Simulation summary

Mg4YPt2 (P4_2/mnm, #136), B_i[0] center, 28-atom supercell, referenced to the pure elements by DFT-PBEsol -> energy of formation 0.87 eV
In3AsSb2 (Cm, #8), Sb_i[0] center, 24-atom supercell, referenced to the pure elements by DFT (r2SCAN) (remark: doubtful: it includes the strain energy of another functional's geometry) -> energy of formation 2.14 eV
Ca2LuSbO6 (R-3, #148), V_Ca[0] center, 40-atom supercell, referenced to the pure elements by DFT-PBEsol -> energy of formation 9.01 eV
CaH2CdO2Cl2 (P3m1, #156), V_H[0] center (site 2 of 2), 32-atom supercell, referenced to the pure elements by DFT-PBEsol -> energy of formation 3.22 eV
VS (P-6m2), neutral V vacancy, 36-atom cell, S-rich by hybrid DFT (HSE06) (remark: doubtful: it includes the strain energy of another functional's geometry) -> energy of formation -1.33 eV
Ti7Al (Fm-3m, #225), V_Ti[0] center (next to 12 Ti), supercell of 32 atoms, under aluminum-rich conditions by DFT-PBEsol -> energy of formation 1.67 eV
Y3AgIn5 (P31m, #157), V_In[0] center (9-fold site), 27-atom supercell, referenced to the pure elements by DFT-PBEsol -> energy of formation 1.23 eV
YNi3Si2 (P6_3/mmc, #194), V_Si[0] center, 36-atom supercell, referenced to the pure elements by SevenNet-0 (machine-learned potential) -> energy of formation 2.09 eV